Computed values

Cu3In in P6_3/mmc | PBEsol+D3 (remark: doubtful: it includes the strain energy of another functional's geometry) | E_form: -0.02 eV/atom
B19 WIr in Pmma | r²SCAN | E_form: -0.29 eV/atom
FeLiNbSn in F-43m | r²SCAN | E_form: -0.12 eV/atom
NbS4W in P-6m2 | r2SCAN+D3(BJ) | E_form: -1.11 eV/atom